{"formula": "ullmannite-type IrSbSe", "case": "(001)-oriented surface, 9.3 Å film", "xc": "HSE", "average nearest-neighbor distance [angstrom]": 2.484, "film thickness measured between the outermost atomic centers [angstrom]": 7.742, "shortest interatomic distance [angstrom]": 2.368}
{"formula": "La2NiAgZn", "sg": "P21/m", "case": "(001) surface, 13.8 Å film", "xc": "r²SCAN", "average nearest-neighbor distance [angstrom]": 2.663, "film thickness measured between the outermost atomic centers [angstrom]": 11.87, "shortest interatomic distance [angstrom]": 2.400}
{"formula": "Ni3Co", "sg": "P-6m2, no. 187", "case": "(11-20)-oriented surface, 4.9 Å film", "xc": "GGA-PBEsol", "average nearest-neighbor distance [angstrom]": 2.374, "film thickness measured between the outermost atomic centers [angstrom]": 3.502, "shortest interatomic distance [angstrom]": 2.344}
{"formula": "Sn2Ca6O", "sg": "Fm-3m, no. 225", "case": "(111)-oriented surface, 11.2 Å film", "xc": "r²SCAN", "average nearest-neighbor distance [angstrom]": 2.634, "film thickness measured between the outermost atomic centers [angstrom]": 8.473, "shortest interatomic distance [angstrom]": 2.401}
{"formula": "PdCsO6I", "sg": "P312, no. 149", "case": "(11-20)-oriented surface, 10.3 Å film", "xc": "HSE", "average nearest-neighbor distance [angstrom]": 1.982, "film thickness measured between the outermost atomic centers [angstrom]": 10.69, "shortest interatomic distance [angstrom]": 1.756}
{"formula": "Cu3Pd2Y2", "sg": "C2/m, no. 12", "case": "(100)-oriented surface, 8.9 Å film", "xc": "r²SCAN", "average nearest-neighbor distance [angstrom]": 2.576, "film thickness measured between the outermost atomic centers [angstrom]": 6.944, "shortest interatomic distance [angstrom]": 2.444}
{"formula": "Sc5YP6", "sg": "C2/m, no. 12", "case": "(010)-oriented surface, 11.3 Å film", "xc": "r²SCAN", "average nearest-neighbor distance [angstrom]": 2.612, "film thickness measured between the outermost atomic centers [angstrom]": 9.761, "shortest interatomic distance [angstrom]": 2.547}
{"formula": "AlNiNO", "sg": "P4/nmm, no. 129", "case": "(101)-oriented surface, 6.3 Å film", "xc": "r²SCAN", "average nearest-neighbor distance [angstrom]": 1.851, "film thickness measured between the outermost atomic centers [angstrom]": 4.347, "shortest interatomic distance [angstrom]": 1.831}
{"formula": "Zr2N", "sg": "I41/amd", "case": "(110) surface, 7.9 Å film", "xc": "r²SCAN", "average nearest-neighbor distance [angstrom]": 2.169, "film thickness measured between the outermost atomic centers [angstrom]": 6.392, "shortest interatomic distance [angstrom]": 2.082}
{"formula": "BiCuSF2", "sg": "Cmcm, no. 63", "case": "(110)-oriented surface, 7.3 Å film", "xc": "HSE", "average nearest-neighbor distance [angstrom]": 2.186, "film thickness measured between the outermost atomic centers [angstrom]": 6.111, "shortest interatomic distance [angstrom]": 2.165}
{"formula": "TiTaNbRu3", "sg": "P4mm", "case": "(110) surface, 6.5 Å film", "xc": "r²SCAN", "average nearest-neighbor distance [angstrom]": 2.645, "film thickness measured between the outermost atomic centers [angstrom]": 4.615, "shortest interatomic distance [angstrom]": 2.571}
{"formula": "InTi2Hf3", "case": "(010)-cut slab, about 13 Å thick ({110} on the underlying tetragonal axes), with Mn for the outermost Ti", "xc": "GGA-PBEsol", "average nearest-neighbor distance [angstrom]": 2.882, "thickness excluding van der Waals radii [angstrom]": 10.94, "distance from a substituted site to the nearest host atom in the film [angstrom]": 2.762}
{"formula": "Sn3Pd4Mg2", "case": "(001)-cut slab, about 9 Å thick ({0001} on the underlying hexagonal axes), with Si for the outermost Sn", "xc": "GGA-PBEsol", "average nearest-neighbor distance [angstrom]": 2.556, "thickness excluding van der Waals radii [angstrom]": 6.255, "distance from a substituted site to the nearest host atom in the film [angstrom]": 2.410}
{"formula": "Ni2IrLa", "sg": "R3m, no. 160", "case": "(11-20)-oriented surface, 4.2 Å film", "xc": "r²SCAN", "average nearest-neighbor distance [angstrom]": 2.416, "film thickness measured between the outermost atomic centers [angstrom]": 2.073, "shortest interatomic distance [angstrom]": 2.349}
{"formula": "K2FrAs", "sg": "Fm-3m, no. 225", "case": "(110)-oriented surface, 5.9 Å film", "xc": "r²SCAN", "average nearest-neighbor distance [angstrom]": 3.383, "film thickness measured between the outermost atomic centers [angstrom]": 3.953, "shortest interatomic distance [angstrom]": 3.255}
{"formula": "Sc3Sb2S", "sg": "P-3m1, no. 164", "case": "(11-20)-oriented surface, 5.9 Å film", "xc": "r²SCAN", "average nearest-neighbor distance [angstrom]": 2.717, "film thickness measured between the outermost atomic centers [angstrom]": 4.542, "shortest interatomic distance [angstrom]": 2.500}
{"formula": "NiPtFe", "case": "(100)-cut slab, about 8 Å thick (on the ordered crystal's own axes), with Co for the outermost Fe", "xc": "GGA-PBEsol", "average nearest-neighbor distance [angstrom]": 2.513, "thickness excluding van der Waals radii [angstrom]": 6.357, "distance from a substituted site to the nearest host atom in the film [angstrom]": 2.469}
{"formula": "Ge2PtS2Te2", "sg": "C2/m, no. 12", "case": "atomically thin sheet, 1 layer", "xc": "HSE06+D3", "average nearest-neighbor distance [angstrom]": 2.432, "thickness excluding van der Waals radii [angstrom]": 5.985, "a-axis length [angstrom]": 3.671, "cell length b [angstrom]": 11.32}
{"formula": "Pd3Pt4", "sg": "Immm, no. 71", "case": "(100)-oriented surface, 6.9 Å film", "xc": "r²SCAN", "average nearest-neighbor distance [angstrom]": 2.641, "film thickness measured between the outermost atomic centers [angstrom]": 5.477, "shortest interatomic distance [angstrom]": 2.562}
{"formula": "PtRh", "sg": "I41/amd, no. 141", "case": "(110)-oriented surface, 5.4 Å film", "xc": "r²SCAN", "average nearest-neighbor distance [angstrom]": 2.606, "film thickness measured between the outermost atomic centers [angstrom]": 3.981, "shortest interatomic distance [angstrom]": 2.579}
{"formula": "Ni5HfSc4", "sg": "P4/mmm, no. 123", "case": "(101)-oriented surface, 9.2 Å film", "xc": "r²SCAN", "average nearest-neighbor distance [angstrom]": 2.593, "film thickness measured between the outermost atomic centers [angstrom]": 8.198, "shortest interatomic distance [angstrom]": 2.488}
{"formula": "Zr4ScN5", "case": "(110)-cut slab, about 10 Å thick ({210} on the underlying cubic axes), with P for the outermost N", "xc": "GGA-PBEsol", "average nearest-neighbor distance [angstrom]": 2.197, "thickness excluding van der Waals radii [angstrom]": 10.53, "distance from a substituted site to the nearest host atom in the film [angstrom]": 2.415}
{"formula": "BiBa2SbO6", "sg": "C2/m, no. 12", "case": "(010)-oriented surface, 9.0 Å film", "xc": "HSE", "average nearest-neighbor distance [angstrom]": 2.137, "film thickness measured between the outermost atomic centers [angstrom]": 8.361, "shortest interatomic distance [angstrom]": 1.913}
{"formula": "WCaBa2O6", "sg": "Fm-3m, no. 225", "case": "(110)-oriented surface, 5.9 Å film", "xc": "HSE", "average nearest-neighbor distance [angstrom]": 2.089, "film thickness measured between the outermost atomic centers [angstrom]": 5.059, "shortest interatomic distance [angstrom]": 1.791}